Crystal, Symmetry, Method, Mean atomic volume [Å^3/atom]
AgAuGa2S8, P-1, DFT-r2SCAN, 19.6